Simulation summary

formula	space group	case	theory	remark	electronic DOS in a window of about ±0.4 eV centered on the Fermi energy [states/eV per atom]
Pt12Al3Ga	P-42m, No. 111	-	BEEF-vdW	-	0.528
D019 Ti3In	-	Na_Ti defect, site fraction 1/18	N12	-	1.356
TaMo3Se6Te2	Cm	neutral Te vacancy (next to 1 Mo and 2 Ta), 24-atom cell	rev-vdW-DF2	doubtful: the average over energy may be far from the value at the Fermi level itself, and can even change the other way	0.205
Fr2AgF6	Fm-3m, No. 225	-	DFT (PBEsol)	doubtful: the average over energy may be far from the value at the Fermi level itself, and can even change the other way	0.611
Hf4Ti2Al3C3	C2/c, No. 15	-	DFT-LDA	-	0.388
CaHfIr	P4/nmm	Ti substituting for Hf, 1 in 8	r2SCAN meta-GGA	-	0.870
ZrTi3V2Si6	Pm	neutral N interstitial, 24-atom cell	HSE06 hybrid DFT	-	0.451
Rh3S8	R-3, No. 148	Br_S defect (4-fold site), site fraction 1/24	LAK	-	0.252